First-principles data

Q: What does DFT-HSE06 give for CoRh2Se4 (space group C2/m) (+5.4% shear strain between [001] and [010])?
A: The net magnetization is 0.16 μ_B/atom.

Task: estimate the DFT-HSE06 result for CdTeMoO6 (space group P-421m) (+1% uniaxial strain along [110]).
Answer: theoretical direct band gap 4.412 eV
In the lab, unstrained CdTeMoO6 (tetragonal, P-421m) shows a band gap of 3.59 eV.

Task: estimate the MACE-MPA-0 (machine-learned potential) result for Fe3Co2Pd (space group P-3m1) (remark: without LO-TO splitting).
Answer: maximum zone-center phonon frequency (no LO-TO splitting) 254 cm-1

Q: What does PET-OMat-S (machine-learned potential) give for Fe3Cu3C2 (space group R32)?
A: The frequency of the lowest Γ-point optical mode (negative values denote imaginary frequencies) is 128.6 cm-1.

Task: estimate the PET-OMat-S (machine-learned potential) result for CaYPd4Si2P2 (space group P4mm) (+2% uniaxial strain along [110]).
Answer: V/N 17.2 Å^3/atom

Q: What does rev-vdW-DF2 give for TaMo4S6Se4 (space group P3m1)?
A: The V/N is 18.8 Å^3/atom.

Q: What does DFT-r2SCAN give for Au4B (space group R-3m) (-2.4% biaxial strain in the (0001) plane)?
A: The V/N is 16.1 Å^3/atom.

Q: What does rVV10 give for C4H11NO2Te (space group Pmn21) (at 1.5 GPa) (remark: without LO-TO splitting)?
A: The maximum zone-center phonon frequency (no LO-TO splitting) is 3254 cm-1.

Q: What does DFT-PBEsol give for Ir5Ni3 (space group I-4m2)?
A: The V/N is 12.8 Å^3/atom.

Q: What does PET-MAD-S 1.6 (machine-learned potential) give for CaLiSeF (space group P4/nmm) (remark: without LO-TO splitting)?
A: The maximum zone-center phonon frequency (no LO-TO splitting) is 443 cm-1.

Task: estimate the DFT-HSE06 result for LaCuF6 (space group R-3m) (on the lattice of AcCuF6).
Answer: average nearest-neighbor distance ⟨dNN⟩ 1.990 angstrom and average La-site bond length (12 nearest neighbors) 2.675 angstrom

Q: What does DFT (LDA) give for L10 CoPd?
A: The density of states N(E) averaged over approximately EF ± 0.2 eV is 1.202 states/eV per atom, the avg. Fermi velocity vF is 3.256 10⁵ m/s, the spin polarisation near the Fermi level is -75.33 % and the largest local spin magnetic moment μ_spin is 1.859 Bohr magnetons.
When CoPd (phase not stated) is measured, the ordered moment is 1.97 μB (for Co, neutron diffraction).

Q: What does DFT-r2SCAN give for Co4Ni3 (space group Cm) (remark: doubtful: it includes the strain energy of another functional's geometry)?
A: The heat of formation is -0.01 eV per atom.

Q: What does DFT-PBEsol give for TaVSi (space group P4/nmm) (remark: without LO-TO splitting)?
A: The maximum zone-center phonon frequency (no LO-TO splitting) is 428 cm-1.

Q: What does DFT-PBEsol give for Nb2MnTe4 (space group C2/m) (spins 120° spiral)?
A: The average nearest-neighbor distance ⟨dNN⟩ is 2.730 angstrom.

Q: What does PET-OMAD-S (machine-learned potential) give for LuY5Bi6 (space group C2/m)?
A: The shear modulus (VRH average) is 27.39 GPa, the aggregate Young's modulus Y (VRH) is 70.69 GPa, the Hill-averaged Poisson ratio is 0.290, the longitudinal wave speed cL in a polycrystal is 3.289 km s⁻¹, the polycrystalline transverse sound velocity is 1.788 km s⁻¹ and the Debye temperature from elastic constants is 190.6 K.

Task: estimate the PET-OMat-S (machine-learned potential) result for NiPtCuAl5 (space group P4mm).
Answer: C44 24.78 GPa, Hill-averaged Poisson ratio 0.389, longitudinal wave speed cL in a polycrystal 4.818 km s⁻¹, polycrystalline transverse sound velocity 2.055 km s⁻¹ and Debye temperature from elastic constants 285.9 K

Q: What does PET-OMAD-S (machine-learned potential) give for LiSc2BiO6 (space group R3) (-1.5% biaxial strain in the (0001) plane)?
A: The V/N is 11.7 Å^3/atom.

Task: estimate the DFT-r2SCAN result for Y3Ni2MnAl3 (space group P-62m) (spins up-up-down) (remark: doubtful).
Answer: E − E(FM start) -12.27 meV per Mn atom

Task: estimate the r2SCAN+rVV10 result for VBSe (space group R-3m).
Answer: V/N 13.3 Å^3/atom

Task: estimate the SevenNet-0 (machine-learned potential) result for HgCu4S5 (space group I-4).
Answer: incompressibility 77 GPa

Q: What does DFT-PBEsol give for CaScAu2Ge2 (space group P-3m1)?
A: The density of states N(E) averaged over approximately EF ± 0.2 eV is 0.395 states/eV per atom.

Task: estimate the HSE12 result for RhSn2 (space group Cmce) (+2% biaxial strain in the (010) plane, other dimensions held).
Answer: theoretical E_gap 0.00 eV
Experimentally, unstrained RhSn2 (C16, I4/mcm) has a band gap of 0 eV (a metal, no gap).

Task: estimate the DFT-r2SCAN result for CdH2 (space group P42/mnm).
Answer: theoretical direct band gap 2.266 eV